Calculated properties

Within OFR2, Zn₃HgPb₃S₇ (space group #160) (remark: doubtful: it includes the strain energy of another functional's geometry) is found to have a formation energy of -0.5 eV/atom. Within PET-MAD-S 1.6 (machine-learned potential), W₂PbSrS₈ (space group #82) (remark: without LO-TO splitting) is found to have a highest phonon wavenumber at q = 0 (without LO–TO splitting) of 474 1/cm.